First-principles data

Crystal & Space group & Functional & Result \\
\hline
Co$_2$H & Pbcn, no. 60 & r2SCAN & volume 8 Å³/atom \\
Mg$_4$B$_6$O$_{13}$ & I$\bar{4}$3m, no. 217 & HSE06 with spin-orbit coupling where it matters, over all directions & mean electron effective mass 0.64 m_e \\